With r²SCAN, we obtain for WMg₆ (space group Fm3̄m) a bulk modulus B0 of 57 GPa.
Calculations on ordered Hf₀.₇₅Ti₀.₂₅Pd₃ (space group P3̄m1) with SevenNet-0 (machine-learned potential) yield a bulk modulus B0 of 172 GPa.